Computed values

| crystal | space group | case | method | remark | work function [eV] |
|---|---|---|---|---|---|
| tetragonal ordered CoGa<sub>0.2</sub>Al<sub>0.8</sub>(110) | P4/mmm | thickness t = 6.0 Å | PBEsol | - | 4.93 |
| Zr3NbS8 | R-3m | sheet, 1 layer | HSE06 | - | 5.39 |
| orthorhombic TaNiGe(001) | Pnma | thickness t = 7.1 Å | r2SCAN | - | 4.33 |
| monoclinic ZnIn<sub>5</sub>Ga<sub>4</sub>(100) | C2/m | thickness t = 8.4 Å | HSE06 | - | 4.00 |
| Y<sub>3</sub>C<sub>2</sub> | - | thin (11-20)-oriented layer, ~7 Å thick, outermost Y replaced by Sc | rVV10 | - | 3.11 |
| tetragonal HfZrCSi(110) | P4/mmm | thickness t = 10.0 Å | HSE06 | doubtful | 4.64 |
| PtPd2Te6 | R-3 | (11-20) surface, 10.5 Å film | PBEsol | - | 4.90 |
| Mn3Ge | Pm-3m | (311) surface, 4.3 Å film | optPBE-vdW | doubtful | 4.43 |
| IrNi | R-3m | (10-10) surface, 3.8 Å film | r2SCAN | - | 4.90 |
| hexagonal Ca<sub>5</sub>ZnPb<sub>3</sub>(10-10) | P6<sub>3</sub>/mcm | thickness t = 8.1 Å | PBEsol | - | 3.98 |
| Sc5ZrN6 | C2/m | (010) surface, 9.5 Å film | PBEsol | - | 2.50 |
| tetragonal Cu<sub>4</sub>MnTe<sub>4</sub>(001) | I-42m | thickness t = 11.8 Å | BEEF-vdW | - | 4.77 |
| tetragonal MnGaSn(001) | I4/mmm | thickness t = 12.2 Å | PBEsol | - | 4.69 |
| rhombohedral Mg<sub>4</sub>RhPd<sub>2</sub>Au(11-20) | R-3m | thickness t = 4.5 Å | PBEsol | - | 3.83 |
| tetragonal ScZr<sub>3</sub>Cu<sub>4</sub>(110) | P4/mmm | thickness t = 9.1 Å | r2SCAN | - | 3.64 |
| Ru3CuAl8 | Immm | (010) surface, 12.5 Å film | AM05 | - | 3.16 |
| PdAg2 | Pnma | (001) surface, 9.1 Å film | r2SCAN | doubtful | 4.49 |
| tetragonal YRhNiB<sub>2</sub>C(100) | I-4m2 | thickness t = 7.2 Å | HSE06 | - | 4.10 |
| ordered Sn<sub>0.5</sub>Ge<sub>0.5</sub>Se<sub>2</sub> | - | substitutional Sb impurity at the Sn site in a sheet, with 16.7% antimony | r2SCAN | - | 5.50 |
| Y<sub>2</sub>PtIn | - | thin (110)-oriented layer, thickness t ≈ 10 Å (ordered-cell indices), Ga substitution at the outermost In sites | PBEsol | - | 3.33 |
| orthorhombic Pd<sub>2</sub>Ge<sub>3</sub>(001) | Pnma | thickness t = 12.6 Å | PBEsol | - | 4.57 |
| hexagonal Mg<sub>3</sub>NiIn<sub>3</sub>Ge<sub>2</sub>(10-10) | P-62m | thickness t = 18.8 Å | OFR2 | - | 3.95 |
| Hf3Ir3GaGe2 | P-62m | (10-10) surface, 5.6 Å film | HSE06 | - | 4.18 |
| trigonal In<sub>3</sub>Sb<sub>2</sub>(10-10) | P-3m1 | thickness t = 8.5 Å | LDA | doubtful | 4.51 |
| monoclinic BaPt<sub>2</sub>GeBi(100) | P2<sub>1</sub>/m | thickness t = 4.8 Å | HISS | - | 3.09 |
| trigonal TiVMo<sub>2</sub>N<sub>4</sub>(11-20) | P3m1 | thickness t = 7.0 Å | HSE06 | - | 3.73 |
| triclinic HfZr<sub>3</sub>Nb(010) | P-1 | thickness t = 21.0 Å | HSE06 | - | 3.75 |
| GaAlGe | - | (110) film, about 11 Å thick (on the ordered crystal's own axes), with Cd for the outermost Al | PBEsol | - | 4.19 |
| Mo<sub>2</sub>C | - | thin (11-20)-oriented layer, ~10 Å thick, outermost Mo replaced by Cr | HSE06 | doubtful: the result may owe much to the strain of another method's geometry | 4.41 |
| tetragonal LaCuNiGe<sub>2</sub>(100) | P4/nmm | thickness t = 6.3 Å | LDA | - | 4.07 |
| tetragonal Ti<sub>2</sub>V<sub>2</sub>Mn(101) | I4/mmm | thickness t = 11.8 Å | PBEsol | - | 3.52 |
| Nb5Te4 | I4/m | (110) surface, 7.3 Å film | PBEsol | - | 3.79 |